First-principles data

| Compound | Symmetry | Method | Result |
|---|---|---|---|
| C10H16B2Cl6P2 | Cmc21 | r²SCAN+rVV10 | principal component of the electric field gradient at the phosphorus site -4.04 ×10²¹ V/m²; electric field gradient asymmetry η at the phosphorus nucleus 0.44 |
| monoclinic CdSn2O2BrCl | Cm, No. 8 | r²SCAN+rVV10 | principal component of the electric field gradient at the cadmium site -7.31 ×10²¹ V/m²; electric field gradient asymmetry η at the cadmium nucleus 0.33; principal component of the electric field gradient at the bromine site 7.56 ×10²¹ V/m²; electric field gradient asymmetry η at the bromine nucleus 0.11; absolute value of eQV_zz/h at the bromine nucleus 56.4 MHz; highest-frequency Br NQR line 28.3 MHz |